## calcite-type NiCO₃
r²SCANh results
remark: in its own antiferromagnetic order
magnetic moment per atom: 0.00 μ_B/atom

## Cd2Re2O7 [Fd-3m]
r²SCAN0 results
magnetic moment per atom: 0.36 μ_B/atom

## CsGdZnTe₃ [Cmcm]
rVV10 results
remark: in its own antiferromagnetic order
magnetic moment per atom: 0.00 μ_B/atom

## Cr₃B₄ [Immm]
revPBE results
magnetic moment per atom: 0.00 μ_B/atom

## fluorite-type LaH₂ [Fm3̄m]
GGA-PBEsol results
magnetic moment per atom: 0.00 μ_B/atom

## CeRhIn₅ [P4/mmm]
RPBE results
remark: in its own antiferromagnetic order
magnetic moment per atom: 0.00 μ_B/atom

## gillespite (BaFeSi₄O₁₀)
revPBE results
magnetic moment per atom: 0.25 μ_B/atom

## MgZn2-type HfMn₂
r2SCAN meta-GGA results
remark: in a magnetic state that probably isn't this functional's lowest, since another run in it finds one of lower formation energy
magnetic moment per atom: 0.39 μ_B/atom

## C15 GdFe₂ [Fd3̄m]
r²SCANh results
magnetic moment per atom: 1.08 μ_B/atom
measured: saturation moment per atom 1.2 μB (C15 Laves (MgCu2 type))

## crednerite CuMnO₂
r²SCANh results
remark: in its own antiferromagnetic order
magnetic moment per atom: 0.00 μ_B/atom

## chromite (FeCr₂O₄)
revTPSS results
remark: in its own antiferromagnetic order
magnetic moment per atom: 0.00 μ_B/atom
measured: saturation moment per atom 0.11 μB (spinel)

## inverse spinel Fe₂TiO₄ [Imma]
r²SCAN0 results
magnetic moment per atom: 0.00 μ_B/atom
measured: Fe2TiO4 (spinel, Fd-3m): saturation moment per atom 0.0514 μB